DFT results

Ag3Sn in P63/mmc, #194 | r²SCAN, quasi-harmonic to first order | mean linear thermal expansion coefficient at room temperature from r2SCAN: 23.8 10⁻⁶/K | thermodynamic Gruneisen parameter γ_th at room temperature from the r2SCAN meta-GGA: 2.83 | (∂P/∂T)_V at room temperature (r2SCAN): 6.13 MPa/K [lab value: Ag3Sn (Pmmn): linear thermal expansion coefficient 22.2 10⁻⁶/K (289 to 509 K)]
Mg3In2N4 in C2, #5 | r2SCAN | averaged effective mass of the heavier carrier type (electron or hole): 1.49 m0
CaPt4Si4 in I4/m, #87 | PBE | calculated density: 8.49 g/cm³ | decomposition energy (negative if stable): 165 meV per atom | cohesive energy: 5.35 eV per atom | D(E_F): 0.47 per eV per atom
HgMnS2 in P-4m2, #115 | r²SCAN+rVV10, averaged at 300 K | direction-averaged hole mass: 2.71 m0
YBiV2O8 in I-4, #82 | r2SCAN | hydrostatic piezoelectric coefficient d_h: 0.0 pC/N | largest shear piezoelectric strain constant: 15.4 pC/N | maximum thickness-shear electromechanical coupling coefficient k²: 1.4 %
RbBi2F7 in Pmmn, #59 | PBEsol | electronic dielectric constant: 2.86 | lowest Γ-point optical vibrational wavenumber: 21 cm⁻¹ | maximum zone-center phonon frequency with LO-TO splitting: 445 cm⁻¹ | static birefringence Δn(0): 1.99 | lowest polar phonon frequency: 40 cm⁻¹
NbMoTe4 in Pm, #6 | rev-vdW-DF2 | calculated density: 7.54 g/cm³ | decomposition energy (negative if stable): 15 meV per atom | D(E_F): 0.60 per eV per atom
Li2Rh2Se3S in P3m1, #156, temperature: 300, bands: hse06, carriers: holes, doping: 19 | phonons at Γ and the response to a field (r²SCAN) | total (electronic + ionic) dielectric constant passed to AMSET: 19.1 | effective PO phonon energy ħω_PO: 37 meV